Relaxed structures from a DFT study of the step O-HfBr3* + H2S → O-HfBr2(SH)* + HBr (earlier: HfBr4 binds at O-H and loses Br as HBr) on α-cristobalite SiO2(101) with 4.9 single silanols per nm²

They can include metastable forms, forms that only their symmetry keeps from distorting, and reference structures, such as a clean host or a free molecule. Many lattices were held, and may come from another functional. Learned potentials proposed many of the starting structures, and made any amorphous part.

A slab (3 Br, 15 H, 1 Hf, 64 O and 32 Si atoms), relaxed in HSE06-D3(BJ) with the first 40 atoms held:
115
Lattice="12.8567 0 0 -2.0524 12.6918 0 0 0 21" pbc="T T F"
H 7.08 2.814 4.75
H 3.353 5.987 4.75
H -0.375 9.16 4.75
H 8.755 12.333 4.75
H 1.73 0.184 5.224
H 10.859 3.357 5.224
H 7.132 6.53 5.224
H 3.405 9.703 5.224
O 5.86 1.102 6.082
Si 6.589 2.542 6.105
O 2.133 4.275 6.082
Si 2.862 5.715 6.105
O 11.262 7.448 6.082
Si -0.866 8.888 6.105
O 7.535 10.621 6.082
Si 8.264 12.061 6.105
O 9.267 0.518 6.524
O 5.539 3.691 6.524
O 1.812 6.864 6.524
O 10.941 10.037 6.524
Si 2.254 0.295 6.593
O 0 2.816 6.648
Si 11.383 3.467 6.593
O 9.129 5.989 6.648
Si 7.656 6.64 6.593
O 5.402 9.162 6.648
Si 3.929 9.813 6.593
O 1.675 12.335 6.648
O 2.383 1.84 7.04
O 11.512 5.013 7.04
O 7.785 8.186 7.04
O 4.058 11.358 7.04
Si 5.232 0.017 7.095
Si 1.505 3.19 7.095
Si 10.634 6.363 7.095
Si 6.907 9.536 7.095
O 7.806 2.577 7.164
O 4.078 5.75 7.164
O 0.351 8.923 7.164
O 9.481 12.096 7.164
Si 9.103 1.719 7.603
O 10.405 2.67 7.607
Si 5.376 4.896 7.599
O 6.679 5.845 7.606
Si 1.645 8.064 7.591
O 2.949 9.016 7.608
Si 10.783 11.239 7.601
O -0.777 12.195 7.604
O 5.229 0.65 8.579
O 1.523 3.819 8.571
O 10.641 6.993 8.575
O 6.966 10.154 8.577
O 8.897 1.156 9.104
O 5.173 4.355 9.104
O 1.415 7.46 9.065
O 10.627 10.67 9.102
Si 4.583 0.388 10.027
O 0.085 2.144 9.992
Si 0.866 3.557 10.011
O 9.273 5.293 10.02
Si 10.018 6.73 10.033
O 5.532 8.459 9.962
Si 6.329 9.862 10.019
O 1.753 11.664 9.995
O 5.29 11.056 10.347
O 3.592 1.58 10.446
O -0.153 4.752 10.363
O 8.983 7.905 10.41
Si 9.384 1.332 10.637
Si 5.662 4.539 10.634
Si 1.923 7.647 10.582
Si 11.089 10.874 10.64
O 3.401 7.03 10.739
O 10.862 0.74 10.835
O 7.138 3.938 10.819
O -0.297 10.276 10.915
O 2.047 9.207 10.956
O -1.676 12.435 11.028
O 5.784 0.354 11.112
Si 12.399 1.114 11.122
O 9.462 2.879 11.068
O 2.042 3.578 11.11
Si 8.673 4.283 11.138
O 5.752 6.087 11.083
O 11.208 6.772 11.118
Si 4.914 7.459 11.069
Si 1.262 10.601 11.114
O 7.463 9.872 11.157
Si 5.047 12.199 11.446
Si 3.358 2.756 11.54
Si -0.362 5.882 11.502
Si 8.807 9.049 11.549
O 8.362 0.488 11.58
O 4.642 3.73 11.582
O 0.926 6.858 11.572
O 10.039 10.086 11.564
O 5.055 8.294 12.46
O -0.281 1.804 12.585
O 8.813 4.97 12.603
O 1.668 11.208 12.558
O -0.708 5.183 12.923
H 5.008 10.469 12.888
O 4.665 11.378 12.853
H 0.549 1.638 13.042
O 3.002 2.16 12.998
H 9.695 4.994 12.989
O 8.681 8.408 13.02
H -0.368 4.298 13.081
H 8.406 7.492 13.092
H 4.618 8.002 13.263
H 3.723 1.974 13.613
Hf 2.691 11.564 14.128
Br 5.762 1.159 14.509
Br 3.58 9.479 15.191
Br 0.78 11.913 15.658

A slab (2 Br, 16 H, 1 Hf, 64 O, 1 S and 32 Si atoms), relaxed in r2SCAN+rVV10 with the first 40 atoms held:
116
Lattice="12.8567 0 0 -2.0524 12.6918 0 0 0 21" pbc="T T F"
H 7.08 2.814 4.75
H 3.353 5.987 4.75
H -0.375 9.16 4.75
H 8.755 12.333 4.75
H 1.73 0.184 5.224
H 10.859 3.357 5.224
H 7.132 6.53 5.224
H 3.405 9.703 5.224
O 5.86 1.102 6.082
Si 6.589 2.542 6.105
O 2.133 4.275 6.082
Si 2.862 5.715 6.105
O 11.262 7.448 6.082
Si -0.866 8.888 6.105
O 7.535 10.621 6.082
Si 8.264 12.061 6.105
O 9.267 0.518 6.524
O 5.539 3.691 6.524
O 1.812 6.864 6.524
O 10.941 10.037 6.524
Si 2.254 0.295 6.593
O 0 2.816 6.648
Si 11.383 3.467 6.593
O 9.129 5.989 6.648
Si 7.656 6.64 6.593
O 5.402 9.162 6.648
Si 3.929 9.813 6.593
O 1.675 12.335 6.648
O 2.383 1.84 7.04
O 11.512 5.013 7.04
O 7.785 8.186 7.04
O 4.058 11.358 7.04
Si 5.232 0.017 7.095
Si 1.505 3.19 7.095
Si 10.634 6.363 7.095
Si 6.907 9.536 7.095
O 7.806 2.577 7.164
O 4.078 5.75 7.164
O 0.351 8.923 7.164
O 9.481 12.096 7.164
Si 9.106 1.719 7.606
O 10.409 2.674 7.617
Si 5.378 4.895 7.606
O 6.683 5.847 7.616
Si 1.645 8.062 7.596
O 2.952 9.017 7.618
Si 10.784 11.238 7.605
O -0.774 12.198 7.613
O 5.23 0.657 8.581
O 1.525 3.839 8.566
O 10.646 7.004 8.574
O 6.955 10.17 8.578
O 8.912 1.151 9.113
O 5.185 4.354 9.118
O 1.403 7.453 9.07
O 10.627 10.658 9.103
Si 4.561 0.421 10.028
O 0.059 2.17 9.972
Si 0.844 3.588 10.001
O 9.227 5.325 10.006
Si 9.992 6.757 10.025
O 5.498 8.478 9.953
Si 6.303 9.882 10.02
O 1.732 11.693 10.012
O -0.181 4.79 10.33
O 3.573 1.632 10.409
O 8.966 7.956 10.368
O 5.261 11.083 10.351
Si 9.4 1.35 10.648
Si 1.913 7.648 10.59
Si 11.09 10.881 10.643
Si 5.658 4.553 10.656
O 3.388 7.011 10.757
O 10.871 0.746 10.889
O 7.13 3.936 10.881
O 2.061 9.216 10.942
O -0.302 10.26 10.931
O -1.645 12.453 10.997
O 5.76 0.405 11.13
Si 12.423 1.131 11.123
O 9.483 2.906 11.058
O 2.004 3.615 11.122
Si 8.676 4.305 11.146
O 5.765 6.11 11.09
O 11.164 6.789 11.138
Si 4.9 7.473 11.076
Si 1.26 10.606 11.127
O 7.431 9.898 11.171
Si 5.029 12.239 11.44
Si 3.326 2.784 11.537
Si -0.394 5.898 11.497
Si 8.789 9.074 11.539
O 8.349 0.527 11.591
O 4.613 3.762 11.6
O 0.895 6.878 11.583
O 10.014 10.127 11.574
O 5.041 8.332 12.453
O -0.208 1.824 12.579
O 8.856 4.999 12.606
O 1.665 11.204 12.574
O -0.748 5.17 12.906
O 4.659 11.469 12.884
H 0.671 1.725 12.972
O 2.961 2.153 12.978
H 9.758 5.038 12.957
H 8.421 7.467 13.048
O 8.679 8.393 12.995
H 5.07 10.591 12.992
H -0.378 4.295 13.069
H 4.624 8.051 13.275
H 3.698 1.883 13.564
H 6.483 1.316 13.745
Hf 2.698 11.549 14.163
S 5.502 1.162 14.649
Br 3.727 9.521 15.246
Br 0.83 11.905 15.748

A slab (2 Br, 16 H, 1 Hf, 64 O, 1 S and 32 Si atoms), relaxed in rev-vdW-DF2 with the first 40 atoms held:
116
Lattice="12.8567 0 0 -2.0524 12.6918 0 0 0 21" pbc="T T F"
H 7.08 2.814 4.75
H 3.353 5.987 4.75
H -0.375 9.16 4.75
H 8.755 12.333 4.75
H 1.73 0.184 5.224
H 10.859 3.357 5.224
H 7.132 6.53 5.224
H 3.405 9.703 5.224
O 5.86 1.102 6.082
Si 6.589 2.542 6.105
O 2.133 4.275 6.082
Si 2.862 5.715 6.105
O 11.262 7.448 6.082
Si -0.866 8.888 6.105
O 7.535 10.621 6.082
Si 8.264 12.061 6.105
O 9.267 0.518 6.524
O 5.539 3.691 6.524
O 1.812 6.864 6.524
O 10.941 10.037 6.524
Si 2.254 0.295 6.593
O 0 2.816 6.648
Si 11.383 3.467 6.593
O 9.129 5.989 6.648
Si 7.656 6.64 6.593
O 5.402 9.162 6.648
Si 3.929 9.813 6.593
O 1.675 12.335 6.648
O 2.383 1.84 7.04
O 11.512 5.013 7.04
O 7.785 8.186 7.04
O 4.058 11.358 7.04
Si 5.232 0.017 7.095
Si 1.505 3.19 7.095
Si 10.634 6.363 7.095
Si 6.907 9.536 7.095
O 7.806 2.577 7.164
O 4.078 5.75 7.164
O 0.351 8.923 7.164
O 9.481 12.096 7.164
Si 9.107 1.714 7.628
O 10.418 2.675 7.649
Si 5.379 4.89 7.628
O 6.692 5.849 7.647
Si 1.646 8.057 7.618
Si 10.784 11.233 7.626
O -0.764 12.198 7.646
O 2.961 9.017 7.65
O 5.233 0.663 8.595
O 1.529 3.848 8.579
O 10.649 7.017 8.585
O 6.961 10.178 8.591
O 8.904 1.133 9.142
O 5.174 4.335 9.147
O 1.387 7.435 9.099
O 10.605 10.643 9.131
O 0.068 2.148 9.992
Si 0.839 3.587 10.021
O 9.23 5.311 10.022
Si 9.986 6.761 10.043
O 5.503 8.463 9.974
Si 6.298 9.886 10.04
O 1.739 11.671 10.035
Si 4.556 0.42 10.052
O -0.213 4.785 10.345
O 3.541 1.628 10.427
O 8.937 7.957 10.387
O 5.231 11.086 10.361
Si 1.925 7.617 10.625
Si 9.416 1.326 10.686
Si 5.672 4.527 10.694
Si 11.1 10.853 10.678
O 3.403 6.949 10.772
O 10.889 0.688 10.919
O 7.146 3.879 10.907
O -0.291 10.19 10.935
O 2.111 9.192 10.989
O -1.592 12.43 11.046
O 9.536 2.891 11.103
O 5.811 6.093 11.137
Si 4.914 7.451 11.112
O 5.751 0.428 11.177
Si 12.445 1.106 11.164
O 1.996 3.641 11.162
Si 8.695 4.285 11.183
O 11.158 6.815 11.175
O 7.42 9.926 11.215
Si 1.271 10.576 11.161
Si -0.41 5.889 11.536
Si 5.017 12.232 11.482
O 8.357 0.514 11.648
Si 3.312 2.778 11.581
O 0.905 6.854 11.642
Si 8.772 9.068 11.585
O 10.019 10.113 11.635
O 4.622 3.745 11.66
O 5.032 8.326 12.496
O -0.198 1.814 12.63
O 1.642 11.182 12.628
O 8.865 4.993 12.653
O -0.793 5.145 12.947
O 4.643 11.441 12.929
H 0.695 1.721 13.024
O 2.929 2.137 13.027
H 9.778 5.015 13.009
O 8.638 8.369 13.046
H 5.048 10.545 13.015
H -0.426 4.254 13.1
H 8.437 7.416 13.08
H 4.623 8.026 13.329
H 3.674 1.856 13.619
H 6.449 1.304 13.819
Hf 2.672 11.511 14.234
S 5.458 1.135 14.73
Br 3.73 9.491 15.328
Br 0.804 11.869 15.828

A slab (2 Br, 16 H, 1 Hf, 64 O, 1 S and 32 Si atoms), relaxed in PBEsol with the first 40 atoms held:
116
Lattice="12.8567 0 0 -2.0524 12.6918 0 0 0 21" pbc="T T F"
H 7.08 2.814 4.75
H 3.353 5.987 4.75
H -0.375 9.16 4.75
H 8.755 12.333 4.75
H 1.73 0.184 5.224
H 10.859 3.357 5.224
H 7.132 6.53 5.224
H 3.405 9.703 5.224
O 5.86 1.102 6.082
Si 6.589 2.542 6.105
O 2.133 4.275 6.082
Si 2.862 5.715 6.105
O 11.262 7.448 6.082
Si -0.866 8.888 6.105
O 7.535 10.621 6.082
Si 8.264 12.061 6.105
O 9.267 0.518 6.524
O 5.539 3.691 6.524
O 1.812 6.864 6.524
O 10.941 10.037 6.524
Si 2.254 0.295 6.593
O 0 2.816 6.648
Si 11.383 3.467 6.593
O 9.129 5.989 6.648
Si 7.656 6.64 6.593
O 5.402 9.162 6.648
Si 3.929 9.813 6.593
O 1.675 12.335 6.648
O 2.383 1.84 7.04
O 11.512 5.013 7.04
O 7.785 8.186 7.04
O 4.058 11.358 7.04
Si 5.232 0.017 7.095
Si 1.505 3.19 7.095
Si 10.634 6.363 7.095
Si 6.907 9.536 7.095
O 7.806 2.577 7.164
O 4.078 5.75 7.164
O 0.351 8.923 7.164
O 9.481 12.096 7.164
Si 9.109 1.717 7.624
O 10.416 2.675 7.637
Si 5.382 4.895 7.625
O 6.691 5.849 7.634
Si 1.647 8.059 7.612
O 2.958 9.017 7.639
Si 10.786 11.236 7.621
O -0.765 12.197 7.634
O 5.223 0.64 8.6
O 1.533 3.839 8.576
O 10.655 7.006 8.582
O 6.959 10.165 8.592
O 8.921 1.157 9.146
O 1.389 7.448 9.093
O 10.614 10.673 9.134
O 5.198 4.378 9.159
O 0.064 2.148 9.983
Si 0.84 3.579 10.013
O 9.21 5.32 10.008
Si 9.984 6.755 10.033
O 5.472 8.476 9.967
Si 6.296 9.877 10.039
Si 4.558 0.418 10.063
O 1.717 11.688 10.078
O -0.209 4.776 10.326
O 3.571 1.645 10.432
O 8.953 7.961 10.364
O 5.254 11.092 10.36
Si 1.889 7.633 10.628
Si 9.394 1.36 10.698
Si 5.649 4.584 10.716
Si 11.068 10.883 10.689
O 3.369 6.993 10.802
O 10.871 0.761 10.973
O 7.123 3.968 10.982
O 2.045 9.202 11
O -0.325 10.241 10.978
O 9.475 2.919 11.121
Si 4.873 7.504 11.129
O -1.648 12.452 11.078
O 5.759 0.419 11.175
Si 12.432 1.148 11.183
O 1.992 3.634 11.152
Si 8.683 4.335 11.203
O 5.755 6.142 11.179
O 11.148 6.794 11.167
O 7.411 9.893 11.214
Si 1.238 10.596 11.194
Si -0.422 5.869 11.518
Si 5.023 12.228 11.482
O 8.346 0.525 11.647
Si 3.313 2.789 11.577
O 0.877 6.847 11.63
Si 8.77 9.05 11.573
O 9.99 10.122 11.623
O 4.6 3.778 11.657
O 4.994 8.423 12.479
O -0.162 1.889 12.622
O 8.94 5.064 12.647
O 1.634 11.167 12.665
O -0.814 5.105 12.913
H 9.879 5.064 12.944
H 4.998 10.492 12.938
O 4.648 11.421 12.916
H 0.758 1.826 12.966
O 2.916 2.153 13.017
H -0.488 4.187 13.017
H 8.572 7.353 13.027
O 8.64 8.327 13.016
H 4.588 8.174 13.335
H 3.653 1.818 13.602
H 6.335 1.31 13.748
Hf 2.712 11.466 14.229
S 5.385 1.111 14.698
Br 3.812 9.449 15.278
Br 0.929 11.729 15.912

A slab (2 Br, 16 H, 1 Hf, 64 O, 1 S and 32 Si atoms), relaxed in HSE06-D3(BJ) with the first 40 atoms held:
116
Lattice="12.8567 0 0 -2.0524 12.6918 0 0 0 21" pbc="T T F"
H 7.08 2.814 4.75
H 3.353 5.987 4.75
H -0.375 9.16 4.75
H 8.755 12.333 4.75
H 1.73 0.184 5.224
H 10.859 3.357 5.224
H 7.132 6.53 5.224
H 3.405 9.703 5.224
O 5.86 1.102 6.082
Si 6.589 2.542 6.105
O 2.133 4.275 6.082
Si 2.862 5.715 6.105
O 11.262 7.448 6.082
Si -0.866 8.888 6.105
O 7.535 10.621 6.082
Si 8.264 12.061 6.105
O 9.267 0.518 6.524
O 5.539 3.691 6.524
O 1.812 6.864 6.524
O 10.941 10.037 6.524
Si 2.254 0.295 6.593
O 0 2.816 6.648
Si 11.383 3.467 6.593
O 9.129 5.989 6.648
Si 7.656 6.64 6.593
O 5.402 9.162 6.648
Si 3.929 9.813 6.593
O 1.675 12.335 6.648
O 2.383 1.84 7.04
O 11.512 5.013 7.04
O 7.785 8.186 7.04
O 4.058 11.358 7.04
Si 5.232 0.017 7.095
Si 1.505 3.19 7.095
Si 10.634 6.363 7.095
Si 6.907 9.536 7.095
O 7.806 2.577 7.164
O 4.078 5.75 7.164
O 0.351 8.923 7.164
O 9.481 12.096 7.164
Si 9.104 1.72 7.601
O 10.405 2.671 7.607
Si 5.376 4.895 7.599
O 6.678 5.845 7.606
Si 1.646 8.063 7.591
O 2.949 9.016 7.607
Si 10.783 11.239 7.6
O -0.777 12.195 7.603
O 5.235 0.65 8.579
O 1.519 3.825 8.568
O 10.638 6.997 8.573
O 6.956 10.153 8.58
O 8.904 1.152 9.102
O 5.177 4.34 9.099
O 1.42 7.457 9.064
O 10.627 10.667 9.098
Si 4.584 0.395 10.026
O 0.095 2.148 9.995
Si 0.871 3.565 10.012
O 9.273 5.301 10.022
Si 10.018 6.738 10.033
O 5.538 8.454 9.972
Si 6.33 9.858 10.027
O 1.769 11.665 9.999
O 3.59 1.584 10.435
O -0.152 4.756 10.369
O 8.984 7.912 10.414
O 5.289 11.05 10.37
Si 9.4 1.339 10.63
Si 5.669 4.525 10.627
Si 1.932 7.645 10.58
Si -1.756 10.874 10.633
O 3.408 7.023 10.742
O 10.873 0.741 10.837
O 7.146 3.923 10.812
O 2.06 9.205 10.949
O -0.286 10.272 10.897
O -1.662 12.435 11.016
O 5.79 0.374 11.113
Si 12.414 1.113 11.122
O 9.478 2.885 11.057
O 2.052 3.594 11.103
Si 8.678 4.283 11.134
O 5.763 6.073 11.064
O 11.212 6.782 11.113
Si 4.923 7.445 11.075
Si 1.272 10.598 11.114
O 7.469 9.878 11.159
Si 5.053 12.216 11.439
Si 3.357 2.755 11.539
Si -0.36 5.893 11.502
O 8.369 0.504 11.577
O 4.653 3.716 11.579
O 0.932 6.863 11.571
Si 8.817 9.059 11.551
O 10.052 10.091 11.563
O 5.084 8.252 12.473
O -0.266 1.79 12.589
O 8.808 4.955 12.605
O 1.666 11.194 12.562
O -0.716 5.207 12.927
O 4.673 11.469 12.889
H 0.586 1.661 13.021
O 2.993 2.155 12.988
H 9.692 5.008 12.984
O 8.709 8.432 13.03
H 5.123 10.625 13.047
H -0.357 4.335 13.111
H 8.324 7.559 13.126
H 4.609 7.996 13.267
H 3.724 1.889 13.576
H 6.467 1.277 13.794
Hf 2.686 11.516 14.151
S 5.479 1.116 14.686
Br 3.72 9.481 15.211
Br 0.813 11.833 15.727
